DFT results

formula & system & theory & remark & bond length F-Sn [Å] & bond length F-Cu (to the surface) [Å] & height above the adsorbate-free surface's top heavy atom [Å] \\
\hline
adsorbate-free Cu (111) facet & F atom (bonded to Sn, and to Cu of the surface; one of 3 alike) of intact adsorbed SnF4, coverage 1.14 per nm² & r2SCAN+rVV10 & partly dissociated, with a bond stretched by over 18% & 2.10 & 2.01 & 2.0 \\